Computed values

Crystal, Symmetry, Case, Method, Theoretical band-gap energy [eV]
Ba2MgAu (11-20), "R3m, No. 160", 9.5 Å slab, HSE06, 0.0